Simulation summary

[PBE0-D3(BJ)/SMD//B3LYP-D4] aqueous cleavage of the P-O bond of PO(OH)2-OPO(OH)2 (a cluster model of phosphosilicate glass) by HF with H3O⁺, reactants plus 3 explicit H2O, preformed etchant complex conc. 1 M, associative mechanism (remark: this method missed its lab check): Δ‡G at 25 °C (greatest increase from the reactants or any preceding local minimum) = 80.9 kJ/mol, log₁₀(k_TST/s⁻¹) per bond (25 °C, [preassociated etchant] = 1 M) = -1.4